Sn diffusion along the Cu(111)/N-terminated WC-type TaN(0001) coincidence interface, 4:3 coincidence cell, rotation angle 30°, TaN strained by -0.6% and -0.6%; RPBE (remark: the same calculation in r2SCAN missed its lab check; an idealized interface); substitutional Sn energy relative to the most stable Sn site there 0.09 eV; energy of the Sn_Cu–V_Cu pair relative to the most stable Sn state there 0.00 eV
Sn diffusion along the coincidence interface of Mo(110) with Ti-terminated TiN(111), matched at 14:13 surface cells, rotated by 0.8°, TiN strained by 0.2% and -2.7%; PBEsol (remark: the same calculation in r2SCAN missed its lab check; an idealized interface); substitutional Sn energy relative to the most stable Sn site there 0.00 eV; energy of the Sn_Mo–V_Mo pair relative to the most stable Sn state there 2.12 eV